Calculated properties

LDA run on CuAl4GaO8 (R3m) (remark: doubtful: it includes the strain energy of another functional's geometry) finished: energy of mixing from CuGa5O8 and CuAl5O8 in the F-43m structure = 17.71 meV/atom
PBEsol+D3(BJ) run on CuAl3Ga2O8 (Imm2) finished: energy of mixing from CuGa5O8 and CuAl5O8 in the F-43m structure = 27.12 meV/atom